Simulation summary

Within mBEEF, N substituting for C (site 1 of 3) in Zr4NbC5 [R-3m] (20% N) is found to have an electronic DOS in a window of about ±0.4 eV centered on the Fermi energy of 0.236 states/eV per atom.
Within PBEsol, AlAuCaGe [R3m] is found to have an electronic DOS in a window of about ±0.4 eV centered on the Fermi energy of 0.309 states/eV per atom.